{"compound": "Ga2AlSb3", "space_group": "P63mc", "system": "neutral Sb vacancy (next to 3 Al and 1 Ga), periodic cell with 36 atoms", "method": "r2SCAN meta-GGA", "mean outward relaxation of the nearest neighbours around the defect [Å]": -0.317, "maximum change in position of a host atom [Å]": 0.426}
{"compound": "La2HfZrPt2", "space_group": "Ibam", "method": "DFT (PBEsol)", "lowest zone-center optical phonon frequency (negative if imaginary) [1/cm]": 51.51}
{"compound": "Y2SSe2", "space_group": "R3m", "method": "r2SCAN+D3(BJ)", "volume [Å³ per atom]": 27.3}
{"compound": "La6IrCo", "space_group": "R-3", "system": "Pd on the Co site, 1 out of 4", "method": "HSE06 hybrid DFT", "substitution energy [eV]": -1.78}
{"compound": "TiTaCo2Al4", "space_group": "P4mm", "system": "neutral Ti vacancy, vs. pure elements, 32 atoms/cell", "method": "r2SCAN+rVV10", "defect formation energy [eV]": 3.20}
{"compound": "Mg2Ge2SbAs2P", "space_group": "C2", "method": "HSE06 hybrid DFT", "calculated electronic band gap [eV]": 1.46}
{"compound": "(1 0 0)-oriented MgGa2Al2 surface", "space_group": "I4/mmm", "system": "10.3 Å slab", "method": "r2SCAN+SOC", "E_surf [J/m2]": 0.83}
{"compound": "Zn7S4Te3", "space_group": "R3m", "system": "neutral S vacancy (site 2 of 4), periodic cell with 42 atoms", "method": "r2SCANh", "calculated largest eigenvalue gap in the neighborhood of the Fermi level [eV]": 0.931, "calculated HOMO-LUMO gap [eV]": 0.931}
{"compound": "(11-20)-oriented Ba2SrAg surface", "space_group": "R3m", "system": "9.0 Å slab", "method": "r2SCAN+D3(BJ)-ATM", "calculated electronic band gap [eV]": 0.00}
{"compound": "RuCo2Ni", "space_group": "P-6m2", "system": "(11-20) surface, 6.4 Å film", "method": "r2SCAN meta-GGA", "E_surf [J/m2]": 2.41}
{"compound": "(11-20)-oriented Mg2Cd2S3Te surface", "space_group": "P3m1", "system": "10.5 Å slab", "method": "HSE06 hybrid DFT", "calculated Eg (direct) [eV]": 2.312}
{"compound": "Ca3Pd7Ag2", "space_group": "C2/m", "system": "neutral Ca vacancy (16-fold site), vs. pure elements, 36 atoms/cell", "method": "AM05", "remark": "doubtful: it includes the strain energy of another functional's geometry", "defect formation energy [eV]": 3.59}
{"compound": "(11-20)-oriented VNiGa surface", "space_group": "P63/mmc", "system": "8.2 Å slab", "method": "r2SCAN meta-GGA", "workfunction [eV]": 4.97}
{"compound": "(0 1 0)-oriented BaScAuSe3 surface", "space_group": "P21/m", "system": "6.1 Å slab", "method": "DFT (PBEsol)", "CBM depth below vacuum [eV]": 3.60}
{"compound": "ScMnAl", "space_group": "Imma", "system": "neutral Sc-on-Al antisite, periodic cell with 36 atoms", "method": "HSE06 hybrid DFT", "DOS near EF (about ±0.4 eV) [states/eV per atom]": 0.572, "spin polarization ratio near the Fermi energy [%]": -32.03, "total spin moment per cell [Bohr magnetons]": 35.68, "maximum site-projected spin moment [Bohr magnetons]": 3.739}
{"compound": "(11-20)-oriented V4GaGeC2 surface", "space_group": "P-6m2", "system": "7.3 Å slab", "method": "DFT (PBEsol)", "E_surf [J/m2]": 2.87}